compound & space group & case & theory & remark & result & lab value \\
\hline
orthorhombic TiTaSiGe & Pmmm & - & WC & - & density of states within about 0.2 eV of the Fermi level 0.482 states/eV per atom & - \\
rhombohedral ZrCoN$_2$ & R$\bar{3}$m & - & LDA & not the ground state & density of states within about 0.2 eV of the Fermi level 0.718 states/eV per atom; mean Fermi velocity 2.964 10⁵ m/s; spin polarisation near the Fermi level 48.43 %; largest spin moment on one atom 0.514 μB & - \\
CdI2-type PtSe$_2$ & - & - & LDA & - & density of states within about 0.2 eV of the Fermi level 0.254 states/eV per atom & - \\
hexagonal WSi & P$\bar{6}$m2 & - & WC+SOC & - & density of states within about 0.2 eV of the Fermi level 0.321 states/eV per atom; mean Fermi velocity 4.588 10⁵ m/s & - \\
tetragonal TiNiCuLi & P4mm & - & AM05 & doubtful: the average over energy may be far from the value at the Fermi level itself, and can even change the other way & density of states within about 0.2 eV of the Fermi level 0.880 states/eV per atom & - \\
tetragonal BaHfZn$_2$ & P4/mmm & +1% uniaxial strain parallel to [110] & PBE & - & density of states within about 0.2 eV of the Fermi level 0.637 states/eV per atom; mean Fermi velocity 4.102 10⁵ m/s; energy relative to the unstrained cell 0.866 meV/atom; uniaxial stress, positive in tension 0.925 GPa & - \\
cubic PtFe & Pm$\bar{3}$m & - & LDA & not the ground state & density of states within about 0.2 eV of the Fermi level 1.528 states/eV per atom; mean Fermi velocity 2.905 10⁵ m/s; spin polarisation near the Fermi level -80.83 %; largest spin moment on one atom 2.850 μB & PtFe (CuAuI type, P4/mmm): ordered moment 2.8 μB (for Fe, 300 K, atomically ordered) \\
hexagonal NbMoTe$_4$ & P$\bar{6}$m2 & (0001) in-plane biaxial strain of +3.6% & SCAN & - & density of states within about 0.2 eV of the Fermi level 0.511 states/eV per atom & - \\
cubic Li$_3$Pb & Fm$\bar{3}$m & - & PBE & - & density of states within about 0.2 eV of the Fermi level 0.327 states/eV per atom; mean Fermi velocity 8.297 10⁵ m/s; shear modulus (Hill average) 16.87 GPa; Young's modulus (Hill average) 41.52 GPa; elastic constant C11 34.11 GPa; elastic constant C12 21.52 GPa & - \\
tetragonal ordered Sn$_{0.5}$Ge$_{0.5}$ & I$\bar{4}$m2 & +1% (110) biaxial strain, out-of-plane dimension fixed & PBEsol & - & density of states within about 0.2 eV of the Fermi level 0.467 states/eV per atom; mean Fermi velocity 11.96 10⁵ m/s & - \\
TiNbSi2 & Immm & -0.5% biaxial strain in the (001) plane & PBE & - & density of states within about 0.2 eV of the Fermi level 0.482 states/eV per atom; mean Fermi velocity 5.451 10⁵ m/s; energy relative to the unstrained cell 0.445 meV/atom; mean in-plane stress, positive in tension -0.877 GPa & - \\
cubic Zn$_3$Sb$_2$ & Pn$\bar{3}$m & - & LDA & doubtful & density of states within about 0.2 eV of the Fermi level 0.214 states/eV per atom & - \\